{"compound": "lithium bismuthate(111) surface", "space_group": "Pnna", "method": "r2SCAN", "remark": "on (111)", "dissociative adsorption barrier of gas-phase NH₃ (r2SCAN) [eV]": 0.00}
{"compound": "TaNi12Si3", "space_group": "Im-3m", "method": "r2SCAN", "rigidity modulus [GPa]": 105, "E [GPa]": 275}
{"compound": "Ca₃Lu₈O₁₆Sr", "space_group": "Pmc2₁", "method": "r²SCAN+U ΔSCF, scaled to measurement", "estimated lowest 4f→5d absorption energy of Ce³⁺ [eV]": 2.90}
{"compound": "BaH₃LaO", "space_group": "P4/nmm", "method": "r²SCAN+rVV10", "density [g/cm³]": 4.56, "E_hull (compound itself excluded from the hull) [meV atom⁻¹]": 57, "cohesive energy of the solid [eV atom⁻¹]": 4.22}